Computed values

According to r2SCAN+rVV10, hexagonal ScY$_{2}$H$_{3}$Te$_{3}$ in P$\bar{6}$m2, No. 187 has a mass per unit volume of 6.09 g cm⁻³, a decomposition energy (negative if stable) of 12 meV per atom and an atomization energy per atom of 4.31 eV atom⁻¹. At the r2SCAN+rVV10 level, tetragonal ScLiRb$_{2}$I$_{6}$ in I4/m, No. 87 shows a volume per atom of 38.1 A^3/atom.